r2SCAN predicts that an O atom (bonded to 3 Ga; 3.71 Å from the defect) at an O vacancy (charge 0; the missing O was bonded to 3 Ga; nearest metals Ga at 1.3 Å, Ga at 1.7 Å, Ga at 3.0 Å, Ga at 3.2 Å and Ga at 3.3 Å) in amorphous Ga2O3 (remark: such values missed their lab check; a learned potential made the glass; includes a lasting rearrangement of the glass) has a ¹⁷O quadrupole coupling constant (C_Q) of 6.00 MHz and an EFG asymmetry parameter η of 0.36.

r2SCAN predicts that an O atom (bonded to 1 In and 3 Zn at 1.97 to 2.18 Å) in amorphous InGaZnO_x (In/Ga/Zn molar ratio 2/1/3) (defect-free quenched configuration #1) (remark: such values missed their lab check; a learned potential made the glass) has a ¹⁷O quadrupole coupling constant (C_Q) of -2.18 MHz and an EFG asymmetry parameter η of 0.62.

HSE06 on r2SCAN geometries gives an O atom (bonded to 3 In and 2 Ga at 1.92 to 2.54 Å) in amorphous-phase InGaZnO4 (defect-free quenched configuration #2) (remark: such values missed their lab check; a learned potential made the glass; the sign means little, as η is near 1) a ¹⁷O quadrupole coupling constant (C_Q) of 2.48 MHz.

LAK on r2SCAN geometries predicts that an O atom (bonded to 3 In; 2.68 Å from the defect) at an O vacancy holding one H (charge -1; as H on metal; the missing O was bonded to 2 In and 1 Ga; nearest metals In at 1.8 Å, In at 2.1 Å, Ga at 2.1 Å, In at 3.7 Å and Ga at 3.7 Å) in amorphous In-Ga oxide (In:Ga = 1:1) (remark: such values missed their lab check; a learned potential made the glass; metals trap two of the electrons, and in HSE06 such forms are almost never as stable as charge +1) has a ¹⁷O quadrupole coupling constant (C_Q) of 3.87 MHz.

HSE06 on r2SCAN geometries gives an O atom (bonded to 2 Ga and 1 Zn; 2.83 Å from the defect) at interstitial H (charge -1; as H on metal; nearest metals Ga at 1.6 Å, Zn at 1.8 Å, Ga at 3.0 Å, Ga at 3.3 Å and Zn at 3.4 Å) in amorphous In-Ga-Zn oxide (In:Ga:Zn = 1:3:2) (remark: such values missed their lab check; a learned potential made the glass; usually not the lowest form at this charge) a ¹⁷O quadrupole coupling constant (C_Q) of 6.15 MHz.

r2SCAN predicts that an O atom (bonded to 4 In; 3.57 Å from the defect) at an O vacancy (charge +2; the missing O was bonded to 4 In; nearest metals In at 2.1 Å, In at 2.2 Å, In at 2.9 Å, In at 3.0 Å and In at 3.9 Å) in amorphous-phase In2O3 (remark: such values missed their lab check; a learned potential made the glass) has a ¹⁷O quadrupole coupling constant (C_Q) of 2.99 MHz and an EFG asymmetry parameter η of 0.70.

LAK on r2SCAN geometries gives an O atom (bonded to 1 In, 1 Ga and 2 Zn; 3.62 Å from the defect) at interstitial H (charge +1; as a hydroxyl; nearest metals Zn at 2.3 Å, Zn at 2.3 Å, Zn at 2.5 Å, In at 2.6 Å and In at 2.7 Å) in amorphous In-Ga-Zn oxide (In:Ga:Zn = 3:1:2) (remark: such values missed their lab check; a learned potential made the glass) a ¹⁷O quadrupole coupling constant (C_Q) of -3.68 MHz.

LAK on r2SCAN geometries predicts that an O atom (bonded to 4 In at 2.20 to 2.44 Å) in amorphous InGaZnO_x (In/Ga/Zn molar ratio 10/1/1) (defect-free quenched configuration #2) (remark: such values missed their lab check; a learned potential made the glass; the sign means little, as η is near 1) has a ¹⁷O quadrupole coupling constant (C_Q) of 2.45 MHz.

LAK on r2SCAN geometries gives an O atom (neighbours Ga at 1.82 Å (which has 4 O), Ga at 1.83 Å (4 O), Ga at 2.19 Å (5 O); 2.4 Å from the defect) at interstitial H (charge -1; as H on metal; nearest metals Ga at 1.6 Å, Ga at 2.2 Å, Ga at 3.0 Å, Zn at 3.1 Å and Zn at 3.3 Å) in Ga-Zn-O in the amorphous phase (Ga:Zn at. ratio 1:1) (remark: such values missed their lab check; a learned potential made the glass; usually not the lowest form at this charge) a ¹⁷O quadrupole coupling constant (C_Q) of 4.51 MHz and an EFG asymmetry parameter η of 0.83.

LAK on r2SCAN geometries predicts that an O atom (bonded to 1 In and 2 Ga; 3.27 Å from the defect) at an O vacancy (charge +2; the missing O was bonded to 4 Ga; nearest metals Ga at 2.2 Å, Ga at 2.2 Å, Ga at 2.5 Å, Ga at 2.7 Å and Ga at 3.5 Å) in In-Ga-O in the amorphous phase (In:Ga at. ratio 1:5) (remark: such values missed their lab check; a learned potential made the glass; the sign means little, as η is near 1) has a ¹⁷O quadrupole coupling constant (C_Q) of -3.77 MHz.

r2SCAN predicts that an O atom (neighbours Zn at 1.98 Å (which has 4 O), In at 2.10 Å (5 O), Zn at 2.12 Å (5 O), In at 2.26 Å (6 O); 3.82 Å from the defect) at interstitial H (charge -1; as H on metal; nearest metals In at 1.8 Å, In at 2.0 Å, In at 2.4 Å, In at 3.2 Å and In at 3.6 Å) in amorphous InGaZnO_x (In/Ga/Zn molar ratio 4/1/1) (remark: such values missed their lab check; a learned potential made the glass; the structure isn't a minimum in HSE06; usually not the lowest form at this charge; includes a lasting rearrangement of the glass) has a ¹⁷O quadrupole coupling constant (C_Q) of 2.24 MHz and an EFG asymmetry parameter η of 0.69.

LAK on r2SCAN geometries gives an O atom (bonded to 3 Ga; 2.91 Å from the defect) at an O vacancy (charge +2; the missing O was bonded to 1 In and 2 Ga; nearest metals Ga at 2.4 Å, In at 2.5 Å, Ga at 2.9 Å, Ga at 2.9 Å and Ga at 3.3 Å) in amorphous InGaZnO_x (In/Ga/Zn molar ratio 1/4/1) (remark: such values missed their lab check; a learned potential made the glass) a ¹⁷O quadrupole coupling constant (C_Q) of 4.52 MHz.

r2SCAN gives an O atom (bonded to 1 Ga and 3 Zn; 3.77 Å from the defect) at interstitial H (charge -1; as a hydroxyl; nearest metals In at 2.6 Å, In at 2.7 Å, In at 2.8 Å, In at 2.8 Å and Zn at 3.1 Å) in amorphous InGaZnO_x (In/Ga/Zn molar ratio 4/2/3) (remark: such values missed their lab check; a learned potential made the glass; it may ionize in a larger cell; metals trap two of the electrons, and in HSE06 such forms are almost never as stable as charge +1; includes a lasting rearrangement of the glass) a ¹⁷O quadrupole coupling constant (C_Q) of 2.90 MHz and an EFG asymmetry parameter η of 0.05.

r2SCAN with semicore states predicts that an O atom (bonded to 4 In at 2.09 to 2.33 Å) in amorphous InGaZnO_x (In/Ga/Zn molar ratio 3/1/1) (defect-free quenched configuration #3) (remark: such values missed their lab check; a learned potential made the glass) has a ¹⁷O quadrupole coupling constant (C_Q) of -1.91 MHz.

LAK on r2SCAN geometries predicts that an O atom (bonded to 3 In and 1 Zn at 1.99 to 2.27 Å) in amorphous InGaZnO_x (In/Ga/Zn molar ratio 3/2/1) (defect-free quenched configuration #2) (remark: such values missed their lab check; a learned potential made the glass) has a ¹⁷O quadrupole coupling constant (C_Q) of 1.72 MHz.

LAK on r2SCAN geometries gives an O atom (bonded to 2 Ga and 2 Zn; to 2 Ga and 1 Zn without the defect; 2.66 Å from the defect) at an O vacancy holding two H (charge 0; as two H on metals; the missing O was bonded to 2 Ga and 1 Zn; nearest metals Ga at 1.8 Å, Zn at 2.0 Å, Zn at 2.5 Å, Zn at 2.6 Å and Zn at 3.5 Å) in Ga-Zn-O in the amorphous phase (Ga:Zn at. ratio 1:2) (remark: such values missed their lab check; a learned potential made the glass; includes a lasting rearrangement of the glass) a ¹⁷O quadrupole coupling constant (C_Q) of 3.55 MHz.